Simulation summary

EAM (force field) run on ZrTiPd (P4/nmm), -1.6% biaxial strain in the (001) plane (remark: doubtful: it relaxed to a cell whose proportions differ from the given one's by over 8%; without LO-TO splitting) finished: highest Γ-point phonon frequency = 236 1/cm
HSEsol run on orthorhombic NiGe (Pnma), +2% uniaxial strain along [001], other dimensions held finished: density of states within about 0.2 eV of the Fermi energy = 0.203 states/eV per atom, E_strained − E_unstrained = 3.301 meV per atom, uniaxial stress (tension positive) = 4.226 GPa